Calculated properties

## (101) surface of α-cristobalite SiO2 with 4.9 Q³ silanols per nm², reaction O-SiHCl2* + H2 → O-SiH2Cl* + HCl (co-reactant's ligand exchange; following O-H* + SiHCl3 → O-SiHCl2* + HCl; the grafted Si is bonded to one O of the surface), A_cell = 1.63 nm²
transition-state theory on HSE06-D3(BJ)//r2SCAN+rVV10 with a CCSD(T) cluster correction results
remark: r2SCAN+rVV10 missed its lab check on barriers
base-10 logarithm of the forward reaction rate (s⁻¹ per vacant site) for the gaseous reactant at 1 Torr and 100 °C: -27.1
base-10 logarithm of the forward reaction rate (s⁻¹ per vacant site) for the gaseous reactant at 1 Torr and 200 °C: -20.5
base-10 logarithm of the forward reaction rate (s⁻¹ per vacant site) for the gaseous reactant at 1 Torr and 300 °C: -16.2
base-10 logarithm of the forward reaction rate (s⁻¹ per vacant site) for the gaseous reactant at 1 Torr and 400 °C: -13.2

## NH2/NH-terminated β-Si3N4(10-10) (4.5 and 4.5 nm⁻², respectively), reaction N-H* + WF6 → N-WF5* + HF (first ligand exchange), A_cell = 1.32 nm²
HSE06-D3(BJ)//r2SCAN+rVV10 results
remark: not checked against measurements; other bonds change too
energy of reaction ΔE_r (reactants and products both separated): -1.10 eV
reaction energy from isolated reactants to adsorbed products (before desorption): -1.63 eV
desorption energy E_des of the gaseous product: 0.54 eV

## Si(OSiH3)(OH)2-CH3 + H2O2 reaction in water (Si–C bond oxidation, low-k OSG cluster model), reactants plus 3 explicit H2O, etchant conc. 1 M, multistep oxidative route
r2SCAN-D4/SMD//B3LYP-D4 results
remark: this method missed its lab check
Gibbs free energy of the reactant complex relative to the separated reactants at 25 °C: 13.3 kJ/mol
Gibbs free energy change for forming the intermediate adduct from the separated reactants at 25 °C: 82.7 kJ/mol
Gibbs energy of the second transition state relative to the separated reactants (C-O forms, Si-C breaks and O-O breaks, 25 °C): 113.6 kJ/mol
Gibbs free energy of the product complex relative to the separated reactants at 25 °C: -321.5 kJ/mol

## ordered Mg0.5Zn0.5Se [P-4m2], arsenic interstitial, chemically ordered alloy
r2SCAN+rVV10 results
remark: the guest may have taken a host atom's site
nearest-neighbour distance d_NN of As (neighbour: Se), charge +3: 2.45 Å
nearest-neighbour distance d_NN of As (neighbour: Se), charge +2: 2.45 Å

## pyridine adsorbed on the pristine TiC(100) facet, molecularly adsorbed at 0.82 per nm²
vdW-DF2 results
shortest N-Ti bond length between adsorbate and surface: 2.43 Å

## substitutional Zn on an Si site near the amorphous SiO2/amorphous InGaZnO4 interface, a-SiO2 side, 2.1 Å from interface 2, site with 4 O nearest neighbors
DFT-HSE06 results
remark: one site in one model
net spin moment of the cell at charge -1: 1 μB
shortest bond length of the Zn atom, to O, charge state -1: 1.827 Å
IAO-based partial atomic charge on Zn at total charge -1: 1.54 e
Hirshfeld spin population of the most spin-polarized atom, O, charge state -1: 0.49 μB

## unpassivated CaO(100) surface, reaction Ca* + TiF4(g) → [1 Ti in Ca's place, with 2 F adsorbed]* + CaF2(g) at a top Ca atom (originally bonded to 5 O), 1.37 nm² slab cell
r2SCAN+rVV10 results
remark: not checked against measurements
ΔE_conv: -0.10 eV

## CHCHCHCHCHCH* → CHCHCHCCHCH* + H* on Rh(100)
harmonic transition-state theory on r2SCAN+rVV10//rev-vdW-DF2 results
remark: the same calculation in rev-vdW-DF2 missed its lab check on barriers
decadic logarithm of the forward rate coefficient in s⁻¹ at 200 °C: 8.9
decadic logarithm of the forward rate coefficient in s⁻¹ at 300 °C: 9.7
decadic logarithm of the forward rate coefficient in s⁻¹ at 400 °C: 10.3
300 °C reverse rate constant per site at unit coverages, log10(k/s⁻¹): 7.2

## a-Si:H with 10 at.% H (H12Si108 model), reaction Si-Si + HBr → Si-Br + H-Si of one molecule with one Si-Si bond, one Si–Si bond (2.43 Å) chosen for a low-lying TS, with 4 Si around the attacked atom and 4 Si around the leaving atom, whose other bonds lie at 94°, 104° and 126° to it
r2SCAN+rVV10 results
remark: this method missed its lab check on reaction energies; a learned potential made the glass; other bonds change too; some cells of the glass have a lower form
ΔE_r with respect to the isolated gas molecule and the empty glass host (exothermic if < 0): -0.54 eV

## monoclinic hafnia [P2_1/c], complex formed by barium substituting for hafnium and zirconium substituting for hafnium, charge -1, spin 1/2, about C1 symmetry, nucleus: Hf with 7 O at 2.04 to 2.21 Å, 2.16 Å from the atom with the most spin
PBEsol on HSE06 geometries results
remark: this charge is never the stable one
atomic spin population (Voronoi partitioning): -0.005 electrons

## the aqueous conversion of [Ta(C6H6NO6)(OH)2(H2O)] (pentagonal bipyramidal, singlet, ligand bound by 1 amine N and 3 carboxyl O) to [Ta(C6H6NO6)(OH)2(H2O)2] (dodecahedral, singlet, ligand bound by 1 amine N and 3 carboxyl O), balanced by liquid water; ligand, in any protonation state: nitrilotriacetate
r2SCAN-D4/SMD//B3LYP-D4 with no outer waters results
remark: not checked against measurements
standard Gibbs energy difference (products − reactants) at 25 °C: 19.9 kJ/mol

## EtCp–SiI2 bond scission in adsorbed cyclo[C(CH2CH3)(SiI2)CHCHCHCH] on Co/Si-terminated CoSi2(110) (both fragments adsorbed)
harmonic transition-state theory on r2SCAN+rVV10//rev-vdW-DF2 results
remark: the same calculation in rev-vdW-DF2 missed its lab check on barriers; an adsorbate has partly split
300 °C reverse rate constant per site at unit coverages, log10(k/s⁻¹): 3.9

## the aqueous cleavage of the Ge-Ge bond of Ge(GeH3)(OH)2-GeH3 (a cluster model of germanium) by HF, no further explicit waters, etchant at 1 mol/L, direct path with no adduct
ωB97M-V/SMD//B3LYP-D4 results
remark: this method missed its lab check; ωB97M-V's barriers for Ge and SiGe are far above those from measured etch rates
gas-phase electronic energy component of the Gibbs free energy of activation at 25 °C: 191.5 kJ/mol
continuum solvation contribution to the Gibbs energy of activation at 25 °C: -3.1 kJ/mol
contribution of the zero-point energy change to the free energy of activation at 25 °C: -12.0 kJ/mol
thermal enthalpy contribution to ΔG‡ at 25 °C: -1.4 kJ/mol
entropy term (-TΔS) of the free energy barrier at 25 °C: 4.4 kJ/mol

## α-Ga2O3 (R-3c) with Sn on 3.12% of the Ga sites (1.3×10²¹ cm⁻³), periodic array of neutral dopants, at the undoped r2SCAN lattice, no spin-orbit coupling
HSE06 on r2SCAN geometries results
remark: this method missed its lab check
E_F relative to the VB edge: 5.717 eV
electron Drude effective mass: 0.418 mₑ
Drude plasma frequency: 2.07 eV

## m-zirconium dioxide, complex formed by fluorine substituting for oxygen and fluorine substituting for oxygen, charge +1, spin 1/2, on the O site with 3 Zr at a mean 2.09 Å and the O site with 3 Zr at a mean 2.09 Å, about C1 symmetry, nucleus: O with 4 Zr at 2.16 to 2.26 Å, 3.91 Å from the atom with the most spin
r2SCAN on HSE06 geometries results
¹⁷O C_Q: -0.50 MHz
atomic spin population (Voronoi partitioning): 0.028 electrons

## a-Ga2O3, O atom (bonded to 3 Ga at 1.80 to 2.15 Å), undefected host, quenched structure no. 6
DFT-r2SCAN results
remark: such values missed their lab check; a learned potential made the glass
¹⁷O quadrupolar coupling constant C_Q: 5.17 MHz
quadrupolar asymmetry parameter η_Q: 0.72